DFT results

r²SCAN+rVV10 predicts that the reaction N-H* + BF3 → N-BF2* + HF (first ligand exchange) on β-Si3N4(0001) functionalized with 6.0 NH2 and 6.0 NH per square nanometer (slab area 1.50 nm² per cell) has a length of the new B-N bond in the product of 1.39 Å.